Calculated properties

Task: estimate the MACE-MPA-0+D3(BJ) (machine-learned potential) result for CsScS2 (P63/mmc) (-3% uniaxial strain along [1-100]).
Answer: volume 24.8 Å³ per atom

Task: estimate the optB88-vdW result for Mg3Y3PtSi2 (P-62m).
Answer: density of states within about 0.2 eV of the Fermi level 0.411 states/eV per atom

Q: What does HSE06 hybrid DFT give for iron monoboride (FeB) (#63) (remark: doubtful; without LO-TO splitting)?
A: The top optical phonon is 832 cm⁻¹.

Q: What does HSE06+D3 give for GaBrI$_2$ (#12) (P = 1.5 GPa)?
A: The volume is 36.7 Å³ per atom.